Simulation summary

## wet-etch step in which HBr in water breaks the Ge-Se bond of the GeSe cluster model GeH2(OH)-SeGeH3, 3 more waters included explicitly, 1 mol dm⁻³ etchant with its components already associated, proceeds directly with no adduct
PBE0-D3(BJ)/SMD//B3LYP-D4 results
remark: this method missed its lab check; the vibrations don't confirm a saddle
Gibbs energy of the transition state relative to the separated reactants (Ge-Br forms and Ge-Se breaks, 25 °C): 63.8 kJ/mol

## H3O⁺-assisted hydrolysis of the Ti–N bond of Ti(OH)3-NHTi(OH)3 (a model cluster for the oxidized titanium nitride surface) in water, 3 more waters included explicitly, 1 mol dm⁻³ etchant, proceeds by hydrolysis
r2SCAN-D4/SMD//B3LYP-D4 results
remark: this method missed its lab check; no saddle was found, so a constrained structure stands in for it; includes the metal's uptake of water; the metal may hold too few waters; forms with a further bridge, which can be much lower, were left out
Gibbs energy of the transition state relative to the separated reactants (Ti-N breaks, 25 °C): -14.8 kJ/mol

## aqueous oxidation of the Si-Ge bond of SiH2-Ge on an edge of a ten-atom cage cut from silicon and capped with H, as on a (100) face, with Si elsewhere (a cluster model of SiGe) by peracetic acid, etchant conc. 1 M, single-step oxidation, 3 added explicit H₂O
LC-ωPBE-D3(BJ)/SMD//B3LYP-D4 results
remark: this method missed its lab check; a structure keeps a stray imaginary mode
Gibbs energy of the transition state relative to the separated reactants (Ge-O forms, Si-O forms, Si-Ge breaks, O-O breaks and H transfer, 25 °C): 137.6 kJ/mol